amorphous InGaZnO4, O atom (neighbours Ga at 1.83 Å (which has 3 O), Ga at 1.92 Å (5 O), In at 2.17 Å (5 O); 2.92 Å from the defect) at an O vacancy holding one H (charge 0; as H on metal; the missing O was bonded to 1 Ga and 3 Zn; nearest metals Zn at 1.7 Å, Zn at 1.9 Å, Ga at 2.1 Å, Zn at 2.2 Å and In at 3.4 Å)
functional: HSE06 on r²SCAN geometries
remark: a learned potential made the glass; it may ionize in a larger cell; this form is never the stable one in HSE06
net s spin on the atom (in its PAW sphere): 0.005 electrons
net p spin on the atom (in its PAW sphere): 0.027 electrons

non-crystalline In–Ga–Zn oxide with [In]:[Ga]:[Zn] = 10:1:1, H atom (neighbours Ga at 1.61 Å (which has 3 O); nearest O at 2.68 and 2.79 Å) at an O vacancy holding one H (charge 0; as H on metal; the missing O was bonded to 2 In and 1 Ga; nearest metals Ga at 2.1 Å, In at 2.4 Å, In at 2.8 Å, In at 3.2 Å and In at 3.5 Å)
functional: r2SCAN meta-GGA
remark: a learned potential made the glass; it may ionize in a larger cell; this form is never the stable one in HSE06
net s spin on the atom (in its PAW sphere): 0.008 electrons